{"formula": "C15 Laves phase BaPd2", "sg": "Fd-3m", "case": "+0.8% biaxial strain in the (001) plane", "xc": "PBE+rVV10L", "remark": "doubtful", "density of states within about 0.2 eV of the Fermi level [states/eV per atom]": 0.227}